α-cristobalite SiO2(101) with 4.9 single silanols per nm², band of the Si-O stretch of OH bonded to Si (mixed with the wag of CH2 bonded to C and Ru; motion of the slab's own bonds; the higher in wavenumber of 2 such; one mode per cell) at the reacting site after the step O-H* + Ru(EtCp)(dmpd) → O-Ru(dmpd)* + EtCpH (dmpd = 2,4-dimethylpentadienyl), 1.6 nm² cell by GGA-PBEsol (remark: such values missed their lab check in r2SCAN+rVV10; the product may have lower forms) -> harmonic frequency 934 cm-1